[DFT (PBEsol)] Ru_3 cluster on the clean distorted cubic TaN(100) surface, lowest heaped or upright form (remark: a soft, vacancy-free slab, unlike the real crystal): shortest Ru-Ru distance within the cluster = 2.32 Å, shortest distance to a surface N atom = 1.99 Å, net Bader charge on the cluster = -0.80 e, net Hirshfeld spin moment on the cluster = 1.6 μB, adhesion energy against the free cluster frozen in this shape (positive if bound) = 7.85 eV
[r2SCAN+rVV10] 3-atom Ru cluster on TiN(111), with a full layer of O in the places of the next N, and H on one O in three, lowest heaped or upright form (remark: an idealized termination): shortest Ru-Ru distance within the cluster = 2.30 Å, shortest distance to a surface O atom = 2.09 Å, net Bader charge on the cluster = 0.56 e, net Hirshfeld spin moment on the cluster = 6.8 μB, adhesion energy against the free cluster frozen in this shape (positive if bound) = 2.72 eV
[r2SCAN+rVV10] supported Ru_3 cluster on bare GaN(10-10), lowest heaped or upright form: shortest Ru-Ru distance within the cluster = 2.28 Å, shortest distance to a surface N atom = 2.09 Å, net Bader charge on the cluster = 0.32 e, net Hirshfeld spin moment on the cluster = 5.9 μB, adhesion energy against the free cluster frozen in this shape (positive if bound) = 5.30 eV
[r2SCAN+rVV10] adsorbed Ru cluster of 3 atoms on alpha-cristobalite SiO2 (101) having 4.9 NH2 sites per nm², lowest heaped or upright form (remark: may include a change of the surface itself; the surface is metastable, as it has a lower form): shortest Ru-Ru distance within the cluster = 2.36 Å, shortest distance to a surface N atom = 2.30 Å, net Bader charge on the cluster = -0.06 e, net Hirshfeld spin moment on the cluster = 7.8 μB, adhesion energy against the free cluster frozen in this shape (positive if bound) = 2.14 eV
[r2SCAN+rVV10] ruthenium cluster (n = 5) on a monolayer MoS2 support, lowest flat-lying form: shortest Ru-Ru distance within the cluster = 2.82 Å, shortest distance to a surface S atom = 2.15 Å, net Bader charge on the cluster = 1.28 e, net Hirshfeld spin moment on the cluster = 3.4 μB, adhesion energy against the free cluster frozen in this shape (positive if bound) = 8.94 eV
[r2SCAN+rVV10] Ru2 adsorbed on single-layer 1T-SnS2, lowest flat-lying form (remark: its magnetic state differs between methods): shortest Ru-Ru distance within the cluster = 2.46 Å, shortest distance to a surface S atom = 2.27 Å, net Bader charge on the cluster = 0.88 e, net Hirshfeld spin moment on the cluster = 3.3 μB, adhesion energy against the free cluster frozen in this shape (positive if bound) = 4.33 eV
[r2SCAN+rVV10] cluster of 5 Ru atoms on Mo(110), lowest heaped or upright form: shortest Ru-Ru distance within the cluster = 2.46 Å, shortest distance to a surface Mo atom = 2.44 Å, net Bader charge on the cluster = -1.56 e, net Hirshfeld spin moment on the cluster = 1.0 μB, adhesion energy against the free cluster frozen in this shape (positive if bound) = 16.06 eV
[r2SCAN+rVV10] cluster of 3 Ru atoms on Ag(111), lowest flat-lying form: shortest Ru-Ru distance within the cluster = 2.42 Å, shortest distance to a surface Ag atom = 2.69 Å, net Bader charge on the cluster = 0.16 e, net Hirshfeld spin moment on the cluster = 7.2 μB, adhesion energy against the free cluster frozen in this shape (positive if bound) = 5.43 eV
[r2SCAN+rVV10] a 3-atom Ru cluster on chlorinated monoclinic HfO2(-111), with 2.3 terminal Cl and 6.9 bridging Cl per nm², lowest form found, including any reaction with the surface (remark: may include a change of the surface itself; it reacts with the surface, and a lower structure may well be missing): shortest Ru-Ru distance within the cluster = 2.24 Å, shortest distance to a surface Cl atom = 2.33 Å, net Bader charge on the cluster = 0.39 e, net Hirshfeld spin moment on the cluster = 0.2 μB, adhesion energy against the free cluster frozen in this shape (positive if bound) = 6.80 eV
[r2SCAN+rVV10] Ru2 adsorbed on single-layer 1T-PtSe2, lowest heaped or upright form: shortest Ru-Ru distance within the cluster = 2.21 Å, shortest distance to a surface Se atom = 2.40 Å, net Bader charge on the cluster = 0.34 e, net Hirshfeld spin moment on the cluster = 3.3 μB, adhesion energy against the free cluster frozen in this shape (positive if bound) = 2.81 eV
[r2SCAN+rVV10] 5-atom Ru cluster on bare β-Si3N4(0001), lowest heaped or upright form (remark: the surface is metastable, as it has a lower form): shortest Ru-Ru distance within the cluster = 2.30 Å, shortest distance to a surface N atom = 1.94 Å, net Bader charge on the cluster = 0.56 e, net Hirshfeld spin moment on the cluster = 4.0 μB, adhesion energy against the free cluster frozen in this shape (positive if bound) = 13.59 eV
[r2SCAN+rVV10] cluster of 6 Ru atoms on Pt(111), lowest flat-lying form (remark: the program warned about an electronic state): shortest Ru-Ru distance within the cluster = 2.48 Å, shortest distance to a surface Pt atom = 2.56 Å, net Bader charge on the cluster = 1.46 e, net Hirshfeld spin moment on the cluster = 1.4 μB, adhesion energy against the free cluster frozen in this shape (positive if bound) = 16.95 eV
[r2SCAN+rVV10] a 6-atom Ru cluster on bare ZrN(100), lowest flat-lying form (remark: the flat form isn't level): shortest Ru-Ru distance within the cluster = 2.36 Å, shortest distance to a surface N atom = 1.96 Å, net Bader charge on the cluster = -2.68 e, net Hirshfeld spin moment on the cluster = 1.9 μB, adhesion energy against the free cluster frozen in this shape (positive if bound) = 18.24 eV
[r2SCAN+rVV10] adsorbed Ru 5-mer on clean rutile-type TiO2(110), lowest heaped or upright form (remark: depends on the slab's thickness): shortest Ru-Ru distance within the cluster = 2.25 Å, shortest distance to a surface O atom = 2.04 Å, net Bader charge on the cluster = 1.15 e, net Hirshfeld spin moment on the cluster = 4.1 μB, adhesion energy against the free cluster frozen in this shape (positive if bound) = 7.26 eV
[r2SCAN+rVV10] cluster of 6 Ru atoms on Ir(111), lowest flat-lying form (remark: the program warned about an electronic state): shortest Ru-Ru distance within the cluster = 2.54 Å, shortest distance to a surface Ir atom = 2.52 Å, net Bader charge on the cluster = 0.90 e, net Hirshfeld spin moment on the cluster = 1.0 μB, adhesion energy against the free cluster frozen in this shape (positive if bound) = 18.39 eV